{"formula": "clean Cu(111) vs. amorphous SiO2 with 4.1 OH/nm²", "case": "initial uptake of (cyclopentadienyl)tris(dimethylamido)hafnium after the inhibitor trimethoxy(phenyl)silane (100 Pa; a layer with a one-molecule gap in each cell wherever it stays), precursor at 10 Pa", "xc": "transition-state theory on r2SCAN+rVV10 (no better than guessing on published processes)", "remark": "this method missed its lab check on sticking probabilities; first steps on ideal surfaces, not a film's selectivity; one patch of a glass that a learned potential made; the slab has a lower form; this approach missed its lab check on selectivity; uptake on Cu(111) may be too high", "orders of magnitude by which uptake on Cu(111) is faster than on SiO2 at 150 °C": 0.0, "orders of magnitude by which uptake on Cu(111) is faster than on SiO2 at 250 °C": -0.1, "orders of magnitude by which uptake on Cu(111) is faster than on SiO2 at 350 °C": -0.8}